DFT results

With PBE0-D3(BJ)/SMD//B3LYP-D4 with no outer waters, we obtain for [Hf(OH)4(H2O)2](aq) + C7H6O2(aq) = [Hf(C7H5O2)(OH)3(H2O)2](aq) + H2O (ligand, in any protonation state: benzoate) (remark: not checked against measurements, and ωB97M-V/SMD's mean absolute error on binding constants is 9.3 log units) a log10 equilibrium constant (25 °C) of 3.5.
Calculations on loss of one H atom from adsorbed CH3NCH2 to the surface, forming CH3NCH* and H*, on Si-terminated Mo5Si3(110) with optB88-vdW//rev-vdW-DF2 (remark: the same calculation in rev-vdW-DF2 missed its lab check; the barrier may be too low, as DFT didn't follow the whole path) yield a reaction barrier measured from the adsorbed reactant of 1.18 eV and a transition-state energy relative to the gas-phase reactant of -1.11 eV.
With GGA-PBEsol, we obtain for grain-boundary diffusion of Ti in the bcc Mo Σ13 (510)[001] symmetric tilt boundary (remark: the same calculation in r2SCAN missed its lab check) a substitutional Ti energy relative to the most stable Ti site there of 0.00 eV, a relative energy of the substitutional Ti–vacancy pair on Mo sites, referenced to the most stable Ti state there of 1.26 eV and a relative energy of the Ti interstitial or interstitialcy, referenced to the most stable Ti state there of 1.49 eV.
Calculations on an O atom (bonded to 2 Ga and 1 Zn at 1.83 to 1.99 Å) in In-Ga-Zn oxide (amorphous, 1:2:1 metal atomic ratio) (melt-quench model no. 6, without defects) with r2SCAN with semicore states (remark: such values missed their lab check; a learned potential made the glass) yield a C_Q (e²qQ/h) of ¹⁷O of -4.82 MHz.
With rev-vdW-DF2, we obtain for the reaction C2H2* → 2 CH* on Al-terminated D023-ZrAl3(110) (remark: this method missed its lab check) a reaction barrier measured from the adsorbed reactant of 1.10 eV and a transition-state energy relative to the gas-phase reactant of -1.42 eV.
With rev-vdW-DF2, we obtain for an ordered monolayer of the thiol C6H6S (R-SH → RS* + ½ H2, R = phenyl) on bare Ti(0001) surface (surface density 4.49 molecules per nm², 2 in each cell) (remark: this kind of calculation missed its lab check; r2SCAN+rVV10's magnetism here may be an artefact; such tilts were far too large; a ring has leant over, and binds through its carbons; without spin, though the layer may be magnetic) a tail tilt ⟨θ⟩ from the surface normal of 48.5 degrees.
Calculations on the B_{Si}–Ge_{Si} complex in β-Si3N4 in P6_3/m (charge 0, spin 1/2, about Cs symmetry, nucleus: B with 4 N at 1.58 to 1.69 Å, part of the defect, 1.69 Å from the atom with the most spin) with HSE (remark: in a test radical the isotropic part was over 25% off the all-electron value) yield a smallest-magnitude ¹¹B A-tensor principal component of -11.2 MHz, a principal ¹¹B hyperfine coupling constant with the second-largest absolute value of -16.0 MHz, a largest-magnitude principal value of A(¹¹B) of -17.1 MHz and a core-polarization contribution to the ¹¹B isotropic hyperfine coupling constant of 1.68 MHz.
With RPBE, we obtain for aluminum solute at the Σ7 CSL symmetric tilt boundary (321)[-111] in fcc iridium (one segregated atom for every 0.83 nm² of boundary) (remark: only its sign in r2SCAN was checked against measurements) a solute-induced change in the work of separation per solute atom in the Rice-Wang model, solute staying where cleavage leaves it (negative = embrittling) of -0.30 eV.
Calculations on a C atom (in C7H12HfNO; bonded to H, 2 C and Hf; one of 5 alike) of the adsorbed product of the step O-Hf(C5H5)(NMe2)2* + H2O → O-Hf(C5H5)(NMe2)(OH)* + HNMe2 (earlier: HfCp(NMe2)3 binds at O-H and loses NMe2 as HNMe2) on amorphous Ta2O5 with 4.7 OH per nm² (coverage 0.79 per nm²) with r2SCAN ΔSCF on r2SCAN+rVV10 geometries (remark: not checked against measurements; one small patch, and a learned potential made the glass; the surface is metastable, as it has a lower form; the product may have lower forms) yield a ΔEB(C 1s) vs. C bonded to H, 2 C and Hf in HfCp(NMe2)3(g) of -0.48 eV, an initial-state part of the C 1s shift (relative to C bonded to H, 2 C and Hf in gaseous HfCp(NMe2)3) of 0.39 eV and a final-state shift ΔEf of the C 1s level relative to C bonded to H, 2 C and Hf in gaseous (C5H5)Hf(NMe2)3 of -0.87 eV.
Calculations on the reaction Al(dmap)I* → AlI* + dmap* on Al/Cu-terminated η2-CuAl(001) (axes b < c < a) (dmap: 1-dimethylamino-2-propoxide) with RPBE//rev-vdW-DF2 (remark: DFT didn't follow the whole path) yield a reaction barrier measured from the adsorbed reactant of 1.04 eV.
Calculations on an H atom (of a hydroxyl; nearest O at 0.983 and 1.74 Å; its O has Zn at 1.93 Å (which has 4 O), Zn at 1.94 Å (4 O)) at interstitial H (charge +1; as a hydroxyl; nearest metals Zn at 2.4 Å, Ga at 2.5 Å, Zn at 2.5 Å, In at 2.9 Å and In at 3.1 Å) in amorphous In-Ga-Zn oxide (In:Ga:Zn = 3:2:1) with HSE06 on r2SCAN geometries (remark: such values missed their lab check, which had only other elements; a learned potential made the glass) yield a nuclear quadrupole coupling constant C_Q of ²H of 0.232 MHz and an asymmetry parameter of the nuclear quadrupole interaction of 0.09.
Calculations on the BH3* → BH2* + H* step on the (211) facet of Rh precovered with 1.7 hfac per nm² (1.78 nm² cell, hfac: hexafluoroacetylacetonate) with RPBE//rev-vdW-DF2 (remark: the layer has a lower arrangement that the search missed; the search may have missed a lower arrangement of the layer; the clean surface's cell may differ in width) yield a transition-state destabilisation relative to the clean surface, both energies referenced to the gas (positive = less stable) of 0.18 eV.